Computed values

rhombohedral Zr2Mg3 (10-11) surface (R-3m), slab thickness = 11.0 Å / DFT-PBEsol / DOS within ~0.2 eV of EF 0.845 states/eV per atom
tetragonal Au2YMg2 (100) surface (I4/mmm), slab thickness = 4.0 Å / TM / DOS within ~0.2 eV of EF 0.860 states/eV per atom
hexagonal Ga3ZnY3Ge2 (10-10) surface (P-62m), slab thickness = 12.2 Å / HISS / DOS within ~0.2 eV of EF 0.274 states/eV per atom
rhombohedral Ga2Zn2Ca2Ba (R-3m) / DFT-HSE06 / DOS within ~0.2 eV of EF 0.319 states/eV per atom
tetragonal TaTi (P4/mmm) / DFT-r2SCAN / DOS within ~0.2 eV of EF 1.688 states/eV per atom
tetragonal GaPtMg2Sr (100) surface (I4mm), slab thickness = 6.6 Å / r²SCAN+SOC (remark: doubtful) / DOS within ~0.2 eV of EF 0.520 states/eV per atom
Fe2WV, slab cut parallel to the (110) plane, ~8 Å thick, outermost Fe replaced by Ni / DFT-r2SCAN / DOS within ~0.2 eV of EF 0.713 states/eV per atom
tetragonal Ga2MoNb2 (P4/mbm) / optB88-vdW / DOS within ~0.2 eV of EF 0.383 states/eV per atom
CuMoZr2, slab cut parallel to the (110) plane, approximately 7 Å thick / DFT (LDA) / DOS within ~0.2 eV of EF 1.096 states/eV per atom
tetragonal Zr4HfC5 (110) surface (I4/mmm), slab thickness = 9.3 Å / DFT-HSE06 / DOS within ~0.2 eV of EF 0.103 states/eV per atom
orthorhombic Ni5Pd2Co (001) surface (Immm), slab thickness = 22.5 Å / BEEF-vdW / DOS within ~0.2 eV of EF 1.299 states/eV per atom / spin polarization ratio near the Fermi energy -74.16 % / largest atomic spin magnetic moment 1.780 μB
Ag2CuAl2 (R-3m), (10-11) surface, 4.9 Å film / DFT-PBEsol / DOS within ~0.2 eV of EF 0.466 states/eV per atom
rhombohedral ZnCoIr2 (11-20) surface (R3m), slab thickness = 5.4 Å / DFT-HSE06 / DOS within ~0.2 eV of EF 0.395 states/eV per atom / spin polarization ratio near the Fermi energy -25.58 % / largest atomic spin magnetic moment 2.327 μB
orthorhombic Y2LaMg2 (001) surface (Cmcm), slab thickness = 8.2 Å / HSE12s / DOS within ~0.2 eV of EF 1.131 states/eV per atom
orthorhombic PdNb2 (100) surface (Fmmm), slab thickness = 7.2 Å / vdW-DF2 / DOS within ~0.2 eV of EF 1.045 states/eV per atom
trigonal InAg3Mg2 (10-10) surface (P-3m1), slab thickness = 16.2 Å / rVV10 / DOS within ~0.2 eV of EF 0.317 states/eV per atom